Computed values

[HSE06-D3(BJ)//r2SCAN+rVV10] amorphous HfO2 with 6.7 OH per nm², reaction Hf(NMe2)4 → HfC8H24N4(H)* (in which the surface's O-H bond parts, with what it took from the surface in brackets; Hf(NMe2)4 = tetrakis(dimethylamido)hafnium) at a full inhibitor layer of butyltrihydroxysilane (bound by Si(nBu)(OH)3 + OH* → SiC4H11O3* + H2O; 4.2 per nm²), 1.19 nm² cell (remark: not checked against measurements; from a constrained structure, not a true saddle; one patch of a glass that a learned potential made; the reference layer relaxed to a lower form; the top may be a constrained point on the way into the layer): energy of the transition state with respect to the separated reactants = 0.35 eV
[rev-vdW-DF2//r2SCAN+rVV10] bare Cu(111) surface, reaction Ru(EtCp)(dmpd) → Ru(dmpd)* + EtCp* (Ru(EtCp)(dmpd) = (2,4-dimethylpentadienyl)(ethylcyclopentadienyl)ruthenium) at a full inhibitor layer of 3-hexyne (bound by hexyne → C6H9* + ½ H2; 2.7 per nm²), 1.48 nm² cell (remark: not checked against measurements; a surface atom is drawn up, over an unknown barrier; from a constrained structure, not a true saddle): energy of the transition state with respect to the separated reactants = 2.88 eV, activation barrier relative to the adsorbed state = 3.45 eV, ΔETS = ETS(with inhibitor) − ETS(without inhibitor), best site on each surface = 2.38 eV
[rev-vdW-DF2//r2SCAN+rVV10] clean TiN (100) facet, reaction C4H4N* + H2 → pyrrole + H* at a full inhibitor layer of pyrrole (bound by pyrrole → C4H4N* + ½ H2; 3.9 per nm²), 1.78 nm² cell (remark: r2SCAN+rVV10 missed its lab check on layers' densities and losses; a lower path may exist): energy of the transition state with respect to the separated reactants = 0.79 eV
[rev-vdW-DF2//r2SCAN+rVV10] bare Ru(0001) surface, reaction [C2H3O2]* + Ru(acac)3 → acac* + [C2H3O2]Ru(acac)2* (Ru(acac)3 = tris(acetylacetonato)ruthenium) at a full inhibitor layer of acetic acid (bound by AcOH → C2H3O2* + ½ H2; 7.6 per nm²), 1.57 nm² cell (remark: not checked against measurements; a structure isn't fully relaxed; a surface atom is drawn up, over an unknown barrier; from a constrained structure, not a true saddle; its electronic state is in doubt): energy of the transition state with respect to the separated reactants = 5.99 eV, activation barrier relative to the adsorbed state = 6.56 eV
[r2SCAN+rVV10] bare W(110) surface, reaction [C2H5O]* + Mo(cht)(CO)3 → [C2H5O]Mo(cht)(CO)2* + CO (Mo(cht)(CO)3 = tricarbonyl(cycloheptatriene)molybdenum) at a full inhibitor layer of ethanol (bound by EtOH → C2H5O* + ½ H2; 6.7 per nm²), less one molecule per cell,, 1.48 nm² cell (remark: not checked against measurements; from a constrained structure, not a true saddle; other bonds change too; the reference layer relaxed to a lower form; the top is only an upper limit; the top may be a constrained point on the way into the layer): energy of the transition state with respect to the separated reactants = 1.12 eV